Task: estimate the r²SCAN result for CuPd2Ba2 in #71.
Answer: nearest-neighbour Pd–Cu distance 2.69 Å and nearest-neighbour Ba–Pd distance 3.27 Å

Task: estimate the r²SCAN result for CuNi3 in #62.
Answer: nearest-neighbour Ni–Ni distance 2.43 Å and nearest-neighbour Ni–Cu distance 2.45 Å

Task: estimate the r2SCAN+rVV10 result for Li4HI5 in #8.
Answer: nearest-neighbour H–I distance 1.63 Å and nearest-neighbour Li–I distance 2.72 Å

Q: What does r²SCAN give for Sc3MgN in Pm?
A: The nearest-neighbour Sc–N distance is 2.20 Å, the nearest-neighbour Sc–Sc distance is 3.06 Å and the nearest-neighbour Sc–Mg distance is 3.18 Å.

Task: estimate the r²SCAN result for Rb2Ca2O3 in P21/c.
Answer: nearest-neighbour Ca–O distance 2.21 Å and nearest-neighbour Rb–O distance 2.85 Å

Task: estimate the r²SCAN result for VCr3 in P4/mmm.
Answer: nearest-neighbour Cr–Cr distance 2.56 Å and nearest-neighbour V–Cr distance 2.56 Å

Task: estimate the r²SCAN result for GaZnPdCa in #160.
Answer: nearest-neighbour Pd–Ga distance 2.52 Å, nearest-neighbour Pd–Zn distance 2.65 Å and nearest-neighbour Ca–Pd distance 2.91 Å

Q: What does r²SCAN give for BiZr2P in #160?
A: The nearest-neighbour Zr–P distance is 2.59 Å and the nearest-neighbour Zr–Bi distance is 3.03 Å.

Q: What does r2SCAN+rVV10 give for GaLa2Se in #63?
A: The nearest-neighbour Ga–Ga distance is 2.69 Å and the nearest-neighbour La–Se distance is 3.01 Å.

Q: What does r²SCAN give for CaCu4Ge2 in R-3m?
A: The nearest-neighbour Cu–Ge distance is 2.43 Å, the nearest-neighbour Cu–Cu distance is 2.47 Å and the nearest-neighbour Ca–Ge distance is 3.07 Å.

Q: What does r2SCAN+U give for Ga2FeF9 in #164?
A: The nearest-neighbour Ga–F distance is 1.88 Å and the nearest-neighbour Fe–F distance is 1.93 Å.

Task: estimate the r²SCAN result for NdCeS3 in #62.
Answer: nearest-neighbour Ce–S distance 2.83 Å and nearest-neighbour Nd–S distance 2.84 Å

Task: estimate the r²SCAN result for RhCoNb2 in #123.
Answer: nearest-neighbour Nb–Co distance 2.74 Å and nearest-neighbour Nb–Rh distance 2.74 Å

Q: What does r2SCAN+U give for Na4LiCo3O8 in C2/m?
A: The nearest-neighbour Co–O distance is 1.87 Å, the nearest-neighbour Li–O distance is 2.02 Å and the nearest-neighbour Na–O distance is 2.23 Å.

Q: What does r2SCAN+rVV10 give for C6H4CdNO5P in #14?
A: The nearest-neighbour Cd–O distance is 2.21 Å.

Task: estimate the r²SCAN result for NbV2Ga3 in Cmmm.
Answer: nearest-neighbour V–V distance 2.60 Å, nearest-neighbour V–Ga distance 2.68 Å, nearest-neighbour Ga–Ga distance 2.70 Å and nearest-neighbour Nb–Ga distance 2.79 Å

Task: estimate the r²SCAN result for LaMg2In3 in P63/mmc.
Answer: nearest-neighbour Mg–In distance 2.94 Å and nearest-neighbour La–In distance 3.34 Å

Q: What does r2SCAN+U+rVV10 give for MnF4 in #15?
A: The nearest-neighbour Mn–F distance is 1.70 Å.

Q: What does r²SCAN give for In14Pt11Ce6 in #12?
A: The nearest-neighbour Pt–In distance is 2.72 Å, the nearest-neighbour Ce–Pt distance is 2.78 Å and the nearest-neighbour Pt–Pt distance is 2.80 Å.

Q: What does r2SCAN+U give for IrPtMnO6 in #163?
A: The nearest-neighbour Ir–O distance is 1.95 Å, the nearest-neighbour Pt–O distance is 2.00 Å and the nearest-neighbour Mn–O distance is 2.12 Å.

Task: estimate the r²SCAN result for AlMoTi3 in #63.
Answer: nearest-neighbour Ti–Mo distance 2.71 Å and nearest-neighbour Ti–Al distance 2.72 Å

Q: What does r²SCAN give for La6YGa2 in C2/m?
A: The nearest-neighbour Y–Ga distance is 3.05 Å, the nearest-neighbour La–Ga distance is 3.21 Å and the nearest-neighbour La–La distance is 3.35 Å.

Task: estimate the r²SCAN result for Zn10LaBa in #47.
Answer: nearest-neighbour Zn–Zn distance 2.63 Å, nearest-neighbour La–Zn distance 3.16 Å and nearest-neighbour Ba–Zn distance 3.22 Å

Q: What does r²SCAN give for GdNi2As2 in I4/mmm?
A: The nearest-neighbour Ni–As distance is 2.34 Å and the nearest-neighbour Gd–As distance is 3.13 Å.